Calculated properties

We ran HSE06@PBE on PbCP2H5I3 (Amm2) and found that its calculated band gap is 1.31 eV.